At the DFT (PBEsol) level, trigonal C$_5$Si in P3m1 (under biaxial strain of -0.75% in the (0001) plane) shows a hole effective mass (harmonic mean over directions) of 0.532 mₑ, a strain-induced change in total energy of 2.152 meV per atom and a mean in-plane stress (negative in compression) of -6.232 GPa.